## tetragonal intermetallic HfZr2Ga2 (P4/mbm, No. 127), (100) face, 3.6 Å film
r2SCAN meta-GGA results
mean nearest-neighbor separation: 2.774 Å
film thickness t from the outermost nuclear positions: 2.109 Å
shortest interatomic distance d_min: 2.660 Å

## rhombohedral ordered Sc0.5Ga0.5N (R-3m, No. 166), (10-10) face, 5.4 Å film
HSE06 hybrid DFT results
mean nearest-neighbor separation: 1.922 Å
film thickness t from the outermost nuclear positions: 7.684 Å
shortest interatomic distance d_min: 1.833 Å

## tetragonal Fe2TlS2 (iron thallium sulfide) (I4/mmm, No. 139), (100) face, 7.3 Å film
DFT (PBEsol) results
mean nearest-neighbor separation: 2.283 Å
film thickness t from the outermost nuclear positions: 5.916 Å
shortest interatomic distance d_min: 2.097 Å

## vacancy-ordered double perovskite K2TiCl6, (111) face, 5.6 Å film
HSE06 hybrid DFT results
mean nearest-neighbor separation: 2.544 Å
film thickness t from the outermost nuclear positions: 2.708 Å
shortest interatomic distance d_min: 2.342 Å